Computed values

Those unreacted O-H bonds that were held in place (1 per cell) around the step O-HfCl3* + Me2NNH2 → O-HfCl2(NHNMe2)* + HCl (earlier: HfCl4 binds at O-H and loses Cl as HCl) on hydroxylated α-cristobalite SiO2(101) (single silanols, 4.9 OH/nm²) (1.6 nm² per periodic cell) was studied in finite-field PBEsol (remark: not checked against measurements; each bond is taken as a local mode), where its pre-reaction IR intensity summed over their stretching modes, with the field perpendicular to the surface equals 132 km/mol.
Those unreacted P-H bonds that were held in place (3 per cell) around the step Zn(CH3)2(g) + H* → ZnCH3* + CH4(g) (at a surface P atom; with one H on each dimer) on In0.5Ga0.5P(001)(2×2)-H (1.3 nm² per periodic cell) was studied in finite-field PBEsol (remark: not checked against measurements; the product may have lower forms; each bond is taken as a local mode), where its ΣI_IR of their stretches (after the step, E ∥ surface normal) equals 5 km/mol.
Within finite-field PBEsol, those unreacted Si-H bonds that were held in place (9 per cell) around the step Si2H5* → SiH* + SiH4(g) (at two bonded surface atoms (Si-Si2H5 and Si-H)) on H/Si(110) (H-capped everywhere but the reacting site) (1.3 nm² per periodic cell) (remark: not checked against measurements; each bond is taken as a local mode) is found to have a pre-reaction IR intensity summed over their stretching modes, with the field perpendicular to the surface of 50 km/mol.
Within finite-field PBEsol, those unreacted O-H bonds that were held in place (3 per cell) around the step O-H* + MoOCl4 → O-MoOCl3* + HCl on hydroxylated monoclinic HfO2(-111), with 2.3 terminal OH and 2.3 bridging OH per nm² (1.3 nm² cell) (remark: not checked against measurements; other bonds also changed, which the equation doesn't show; the product may have lower forms; each bond is taken as a local mode) is found to have a ΣI_IR of their stretches (after the step, E ∥ surface normal) of 47 km/mol.